{"compound": "BCrMo", "space_group": "Pnma", "method": "r²SCAN", "shear modulus [GPa]": 183, "Young's modulus (Y) [GPa]": 458, "transverse contraction ratio": 0.25, "theoretical density [g/cm3]": 8.25, "B [GPa]": 312, "elastic anisotropy (universal index)": 0.15}